We ran r²SCAN with half a core hole on an O atom (neighbours In at 2.06 Å (which has 5 O), In at 2.07 Å (6 O), In at 2.13 Å (5 O)) in amorphous In-Ga-Zn-O (In:Ga:Zn = 3:2:1) (undefected host, quenched structure no. 6, broadening width 1 eV, energies corrected to reproduce the experimental peak in ZnO) (remark: not checked against measurements; a learned potential made the glass) and found that its peak cross-section of the O K-edge absorption (1st of 2 peaks) is 1.05 Mb and its peak cross-section of the O K-edge absorption (2nd of 2 peaks) is 0.87 Mb.